Computed values

transition-state theory on optB88-vdW//r²SCAN+rVV10 gives the reaction O-H* + Mo(PhEt)2 → O-Mo(PhEt)(PhEt·H)* (Mo(PhEt)2 = bis(ethylbenzene)molybdenum) at a full inhibitor layer of trimethoxy(propyl)silane (bound by Si(nPr)(OMe)3 + H* → SiC5H13O2* + CH4O; 2.8 per nm²) on OH-terminated amorphous SiO2 (4.1 OH nm⁻²) (1.45 nm² cell, gas at 10 Pa) (remark: not checked against measurements; an unconfirmed saddle; one patch of a glass that a learned potential made; the slab has a lower form; with estimated vibrations) a log k (base 10, k in s⁻¹) for the surface reaction from the adsorbed state at 250 °C of -25.2.